DFT results

AlNb2V3 (No. 166); WC (remark: doubtful: it includes the strain energy of another functional's geometry); heat of formation -0.13 eV atom⁻¹